Simulation summary

PdSnSe2, (11-20)-oriented slab, ≈8-Å-thick layer with the outermost Sn substituted by Fe, indices in the ordered crystal's lattice basis
functional: DFT-PBEsol
mean distance to the nearest neighbour: 2.402 Å
height between the outermost atoms: 7.255 Å
distance from a replaced site to the nearest atom of the rest of the film: 2.321 Å

LaIrPtSi2 (100) surface in P4/nmm, t_film = 4.2 Å
functional: N12-SX
work function: 3.8 eV

Zr6FeGa2 in P-62m, Pb atom occupying a Ga lattice site, 1/6 substitution
functional: DFT (r2SCAN)
lattice constant a: 7.879 Å
lattice constant c: 3.374 Å
mean distance from the doped site to its 11 nearest neighbours: 3.120 Å
change in volume per atom: 1.894 %

ordered Hf0.6Zr0.4S1.8Te0.2 in Cm
functional: rVV10
energy of formation: -1.6 eV/atom

HfZrBiSb, (11-20)-oriented slab, roughly 10 Å in thickness, outermost Bi sites occupied by As
functional: hybrid DFT (HSE06)
calculated band gap: 0.0 eV

La2Ni2Au (110) surface in Cmmm, t_film = 11.3 Å
functional: hybrid DFT (HSE06)
calculated band gap: 0.0 eV

Mg6AuGa in I4/mmm
functional: DFT-PBEsol
energy of formation: -0.2 eV/atom

GaAl5 in P-3m1, neutral Ga-site vacancy, Ga-rich case, periodic cell with 24 atoms
functional: DFT-PBEsol
defect formation energy: 0.4 eV

Ir2Rh (101) surface in P4/mmm, t_film = 10.5 Å
functional: SG4
calculated band gap: 0.0 eV

Ba2Nb2O7 (110) surface in C2/m, t_film = 18.6 Å
functional: DFT (r2SCAN)
surface energy: 0.5 J/m2

Cd2ZnSSe2 (11-20) surface in P3m1, t_film = 4.1 Å
functional: DFT-PBEsol
ionization energy: 5.8 eV

Cs3Rb2AuBi2 in R-3m, (10-10) surface, 9.1 Å film
functional: r²SCAN+D4
work function: 2.0 eV

HfAu5 in C2/m
functional: DFT-PBEsol
remark: without LO-TO splitting
top optical phonon: 147 cm-1

CaIn3Bi2 (110) surface in C2/c, t_film = 11.2 Å
functional: DFT (r2SCAN)
mean distance to the nearest neighbour: 3.056 Å
distance between the film's outermost nuclei: 10.54 Å
shortest distance between two atoms: 2.928 Å

ordered MoReS2.5TeSe0.5 in Pm
functional: HSE06+D3(BJ)
volume: 18 Å³/atom

CaCo2Sn2 in I4/mmm
functional: BEEF-vdW
density of states within about 0.2 eV of the Fermi level: 0.616 states/eV per atom

In2Ga4As3Sb3 in P31m, S atom occupying an As lattice site, 1/9 substitution
functional: DFT-PBEsol
remark: doubtful
substitution energy: -0.1 eV

ordered Hf0.375Zr0.5Ti0.125N in R-3m, B atom occupying a N lattice site (next to 3 Hf and 3 Zr), 1/16 substitution
functional: HISS
density of states within about 0.4 eV of the Fermi level: 0.270 states/eV per atom

Mg2Si in Fm-3m, Ni atom occupying a Mg lattice site, 1/16 substitution
functional: GAM
calculated gap between filled and empty levels: 0.000 eV

MnGaAl2 (100) surface in I4/mmm, t_film = 5.6 Å
functional: DFT (r2SCAN)
calculated band gap: 0.0 eV

LaPd5Al2 in I4/mmm, (100) surface, 4.2 Å film
functional: DFT-PBEsol
surface energy: 1.5 J/m2

CsAsS3 in Immm
functional: MS1
energy of formation: -0.6 eV/atom

TaNiGa, (110) film, about 12 Å thick, with In for the outermost Ga
functional: hybrid DFT (HSE06)
work function: 4.2 eV

Pd2NiSn4 (10-11) surface in R-3m, t_film = 14.4 Å
functional: DFT-PBEsol
work function: 4.4 eV

Ta3V2Pd in Cmmm
functional: MACE-MPA-0 (machine-learned potential)
energy of formation: -0.1 eV/atom

Cd3Zn4S3Te4 in R3m, Se atom occupying a S lattice site (site 2 of 3), 1/9 substitution
functional: r²SCAN+D3(BJ)-ATM
remark: doubtful: it includes the strain energy of another functional's geometry
substitution energy: 0.2 eV

Ti2PdN in P63/mmc, neutral N-site vacancy, vs. pure elements, 32 atoms/cell
functional: SevenNet-l3i5 (machine-learned potential)
defect formation energy: 4.0 eV

V3Mn4Si in R-3m, Nb atom occupying a vanadium lattice site (8-fold site), 1/12 substitution
functional: DFT-PBEsol
density of states within about 0.4 eV of the Fermi level: 0.674 states/eV per atom
spin polarisation near the Fermi level: -24.17 %
net spin moment of the cell: 3.678 μB
largest spin moment on one atom: 0.540 μB

Y2RuNiGa4 in Amm2, neutral H interstitial defect, periodic cell with 32 atoms
functional: DFT (r2SCAN)
largest shift of a host atom: 0.207 Å

SrMg2AsP in Cmmm
functional: r²SCAN50
calculated band gap: 3.0 eV

α-SrSiO3 in C2/c, H atom occupying an O lattice site (site 4 of 5), 1/18 substitution
functional: DFT (r2SCAN)
lattice constant a: 12.33 Å
lattice constant b: 7.172 Å
lattice constant c: 11.01 Å
mean distance from the doped site to its nearest neighbour: 1.510 Å
change in volume per atom: 1.479 %

antifluorite Li2S, neutral S-site vacancy, S-rich case, periodic cell with 48 atoms
functional: DFT (LDA)
remark: doubtful: it includes the strain energy of another functional's geometry
defect formation energy: 4.9 eV